First-principles data

Calculations on the Ru(0001) slab with a single Sb-for-Ru substitution at 2.1 Å depth with rev-vdW-DF2 (remark: this method missed its lab check on pure metals) yield a Sb-on-Ru defect formation energy E_f (chemical potentials: gas-phase SbH3 − 3/2 H2 for Sb, elemental solid for Ru) of -0.46 eV and a segregation energy E_seg with respect to the same type of site at a depth of 4.2 Å (negative if this site is favoured) of -0.02 eV.
Calculations on an O atom (bonded to 2 In and 2 Ga; 2.79 Å from the defect) at interstitial H (charge -1; as H on metal; nearest metals In at 1.8 Å, Ga at 1.9 Å, Ga at 2.5 Å, Ga at 2.8 Å and In at 3.8 Å) in a-InGaZnO4 cooled at a rate of 3 × 10¹² K/s with LAK on r2SCAN geometries (remark: such values missed their lab check; a learned potential made the glass; usually not the lowest form at this charge; includes a lasting rearrangement of the glass) yield an electric quadrupole coupling constant C_Q of the O-17 nucleus of -3.68 MHz.
Calculations on the reaction O-H* + SiH2I2 → O-SiHI2* + H2 on amorphous SiO2 with 4.1 OH/nm² (simulation cell cross-section 1.45 nm²) with optB88-vdW//r2SCAN+rVV10 (remark: r2SCAN+rVV10 missed its lab check on barriers; one patch of a glass that a learned potential made; the slab has a lower form) yield an activation barrier relative to the adsorbed state of 1.44 eV and an ETS relative to the separated reactants of 0.54 eV.
With r2SCAN+rVV10//rev-vdW-DF2, we obtain for CH3NH2 on Co(0001) (remark: the same calculation in rev-vdW-DF2 missed its lab check) an adsorption energy (negative values indicate binding) of -1.17 eV and an energy of formation from CH4(g), NH3(g) and H2(g) of -0.02 eV.
With transition-state theory on rev-vdW-DF2//r2SCAN+rVV10, we obtain for the reaction O-H* + O-HfCl3* → (O)2HfCl2* + HCl (later ligand exchange; following O-H* + HfCl4 → O-HfCl3* + HCl; the grafted Hf is bonded to two O and one OH of the surface) on hydroxylated HfO2 (monoclinic) (-111), 2.3 terminal + 2.3 bridging OH/nm^2 (periodic surface cell, 1.31 nm²) (remark: r2SCAN+rVV10 missed its lab check on barriers; the products lie above the transition state) a log10 of the rate constant in s⁻¹ at 100 °C of -4.0, a log10 of the rate constant in s⁻¹ at 200 °C of -0.3, a log10 of the rate constant in s⁻¹ at 300 °C of 2.2 and a log10 of the rate constant in s⁻¹ at 400 °C of 3.9.
With r2SCAN, we obtain for an O atom (bonded to 2 In, 1 Ga and 1 Zn; 2.78 Å from the defect) at interstitial H (charge -1; as H on metal; nearest metals Zn at 1.7 Å, In at 2.0 Å, Zn at 2.4 Å, Zn at 3.1 Å and Ga at 3.3 Å) in amorphous oxide with a metal composition of In:Ga:Zn = 1:1:4 (remark: not checked against measurements; a learned potential made the glass; usually not the lowest form at this charge; without the cell's charged background, about 0.2 eV higher per unit of positive charge; with the core hole its sign may differ) an initial-state O 1s core-level binding energy shift relative to the O average in the defect-free film of 0.28 eV and a defect-induced initial-state shift in the O 1s binding energy of the same atom of -0.23 eV.
With HSE06-D3(BJ)//r2SCAN+rVV10, we obtain for the reaction Al* + 3 F* + NH3(g) → Al vacancy + AlF2(NH2)(g) + HF(g) at a top Al atom (originally bonded to 5 F) on α-AlF3(01-12) at its fivefold site (1.92 nm² cell) (remark: r2SCAN+rVV10 missed its lab check on which materials etch) an energy of the overall reaction per atom removed of 6.03 eV.
Calculations on the conversion of adsorbed CH3CH2C(C)O and adsorbed oxygen into adsorbed CH3CHC(C)O and adsorbed OH on Mo(321) with RPBE//rev-vdW-DF2 yield a reaction barrier referenced to the separately adsorbed reactants of 1.45 eV.
With LAK + Landauer transport, we obtain for titanium substituted for nickel at the (110) twin boundary in MnP-structured NiSi (2.94 solute atoms/nm²) (remark: the same calculation in r2SCAN missed its lab check on pure metals' clean boundaries; may not be converged) a RA_doped − RA_clean of 1 fΩ m², a Sharvin-corrected specific resistance of 2.18 fΩ m², a mean electron reflection probability of 56.7 % and a conductance per area from the Landauer formula of 0.2595 ×10¹⁵ S/m².
Calculations on an unsupported (111) film with a thickness of 0.78 nm, made of ruthenium monoaluminide in Pm-3m, no. 221 (9 atomic layers, Al-terminated on both sides, ordered F adlayer of 6.5 atoms/nm² on the top surface, T = 300 K, transport along [1-21]) with PBEsol on rescaled r2SCAN geometries (remark: not checked against measurements) yield a Sharvin conductance per width GSh/W at a Fermi-level offset of -0.2 eV of 7.37 G₀/nm, a Sharvin conductance per width GSh/W at a Fermi-level offset of -0.1 eV of 6.45 G₀/nm, a Sharvin conductance per width GSh/W at a Fermi-level offset of +0.1 eV of 6.03 G₀/nm and a Sharvin conductance per width GSh/W at a Fermi-level offset of +0.2 eV of 6.09 G₀/nm.
Calculations on m-phase Hf0.5Zr0.5O2 (P21/c), uncompensated V_O site fraction 1.56% (epitaxially strained to the (111) plane of the polar phase at -2% biaxial strain, in its own lowest-energy orientation, single Hf16Zr16O63 SQS) with r2SCAN+rVV10 (remark: not checked against measurements; the monoclinic phase is strongly distorted) yield an orientationally averaged static dielectric constant, clamped cell of 21.1, a clamped out-of-plane static permittivity, long axis ≈55° and twofold axis ≈55° from the film normal, normal within its acute angle of 20.0, a tr(ε∞)/3 of 4.89, an ε_min^S (static, smallest principal value) of 15.7, a middle principal static relative permittivity at fixed strain of 20.6 and a maximum principal value of the clamped static dielectric tensor (constant strain) of 27.1.